CuAu-ordered GaAs$_{0.5}$P$_{0.5}$ (P-4m2) was studied in r2SCAN+D3(BJ), where its mixing enthalpy with respect to F-43m GaAs and F-43m GaP equals 6.982 meV per atom.